Calculated properties

1. rhombohedral AgInGe2O6 (11-20) (R-3), film thickness 7.8 Å: AM05 CBM depth below vacuum 5.24 eV
2. tetragonal ordered Sn0.5Si0.5O2 (100) (P-421m), film thickness 9.1 Å: DFT (LDA) CBM depth below vacuum 5.98 eV
3. wurtzite ZnS (10-10), film thickness 9.8 Å: HSE06@PBE CBM depth below vacuum 3.32 eV; vs observed: ZnS (cubic, F-43m): electron affinity 3.9 eV (298 K)
4. clinopyroxene MgGeO3 (001), film thickness 10.2 Å: DFT-r2SCAN CBM depth below vacuum 3.41 eV
5. SnGeHf2O6, ultrathin sheet: PBE0@PBE (remark: doubtful) CBM depth below vacuum 1.89 eV
6. α-cristobalite-like CO2 (001) (P41212), film thickness 12.7 Å: WC CBM depth below vacuum 3.55 eV
7. cubic SrH2 (110) (Fm-3m), film thickness 8.3 Å: MS2 CBM depth below vacuum 1.55 eV
8. LaYO3 (R32), (10-10) surface, 6.9 Å film: DFT-PBEsol CBM depth below vacuum 1.61 eV